DFT results

Task: estimate the r²SCAN+rVV10 result for Cd$_{2}$SeCl$_{2}$ (No. 119).
Answer: mean atomic volume 27.2 A^3/atom